{"compound": "MgPb3Se4", "space_group": "P-43m, cubic", "method": "DD-r2SCANH", "calculated band gap [eV]": 1.55}
{"compound": "LiY2RuO6", "space_group": "P21/c, monoclinic", "system": "lattice fixed to that of LiLa2RuO6", "method": "hybrid DFT (HSE06)", "calculated band gap [eV]": 2.44}